DFT results

r2SCAN+rVV10 run on (213̄0) Al₅Sr surface in #191 finished: surface energy = 1.0 J/m²
r²SCAN run on VNiGe in Pnma, (210) surface finished: surface energy = 1.8 J/m²
LDA run on (010) Fe₂Hf₃Si₃ surface in #63, no spin finished: surface energy = 2.1 J/m²
r²SCAN run on (100) Ni₂SmSb₂ surface in #129, no spin finished: surface energy = 0.8 J/m²
r2SCAN+rVV10 run on (101) ZnBa₂Se₃ surface in #62 finished: surface energy = 0.6 J/m²
RPBE run on (111) Pd₄GeSb surface in #62 finished: surface energy = 0.7 J/m²
r2SCAN+rVV10 run on (110) chalcopyrite-type ZnSiP₂ surface finished: surface energy = 1.1 J/m²
r²SCAN run on (111̄) Nd₂O₄ surface in #12 finished: surface energy = 0.9 J/m²
r2SCAN+rVV10 run on (0001) WS₂ surface in #160 finished: surface energy = 0.2 J/m²
r²SCAN run on (001) Ga₁₅RhGe₄Sb₈Te₄ surface in #8 finished: surface energy = 0.6 J/m²
r²SCAN run on (011) Ni₁₇Ca₅Ge₈ surface in #38, no spin finished: surface energy = 1.2 J/m²
r²SCAN run on (021) TcZr₂ surface in #63 finished: surface energy = 1.9 J/m²
r²SCAN run on Ta2Si in I4/mcm, (321) surface finished: surface energy = 2.9 J/m²
r2SCAN+rVV10 run on (111̄) RuZn₃Hg₈Te₁₂ surface in #1 finished: surface energy = 0.4 J/m²
r2SCAN+rVV10 run on (011) CaGe₂B₂O₈ surface in #2 finished: surface energy = 1.0 J/m²
r²SCAN run on (112) tetragonal YSi₂ surface finished: surface energy = 0.7 J/m²
r²SCAN run on (101) BaB₄O₇ surface in #62 finished: surface energy = 0.6 J/m²
r²SCAN run on (121) TaZnO₃ surface in #2 finished: surface energy = 0.4 J/m²
PBEsol run on (0001) La₂N surface in #166 finished: surface energy = 0.5 J/m²
r²SCAN run on (11̄1) Tl₂SiSe₃ surface in #2 finished: surface energy = 0.1 J/m²
r²SCAN run on (001) AlPt₄Ge₃ surface in #8 finished: surface energy = 1.1 J/m²
r2SCAN+rVV10 run on (011̄8) GaCdSbTe surface in #160 finished: surface energy = 0.5 J/m²
r²SCAN run on (010) GaNbGe surface in #43 finished: surface energy = 1.8 J/m²
r2SCAN+rVV10 run on (103) La₄Sb₃O₄ surface in #139, another cut finished: surface energy = 0.8 J/m²